crystal	symmetry	case	functional	volume [Å³ per atom]
Cd$_4$Se$_2$STe	Pmm2	-	Stillinger-Weber (force field)	28.4
Si3C2Ge	Imm2	-	r2SCAN	13.1
ScB$_5$P$_6$	Amm2	-	optB88-vdW	17.1
PdCo2Ni	P21/m	-1% biaxial strain in the (100) plane	PET-OMat-S (machine-learned potential)	11.9
Y10Ge3Si3	P-62m	-1.5% uniaxial strain along [0001]	PBE	24.7
CoAg	P$\bar{6}$m2	-3% isotropic strain within the (11$\bar{2}$0) plane	MACE-MPA-0 (machine-learned potential)	14.3
TiNbAlC	P6$_3$mc	-	PBE	14.3
AlB$_2$As$_3$	P$\bar{3}$m1	-	r2SCAN+D3(BJ)	16.6